Fe at a Σ = 19 (116)[11̄0] symmetric tilt GB in body-centred cubic Mo, solute coverage of one atom per 0.61 nm² by r2SCAN meta-GGA (remark: this method missed its lab check) → minimum segregation energy over all sites, relative to a substitutional site in bulk Mo (negative if bound) -1.01 eV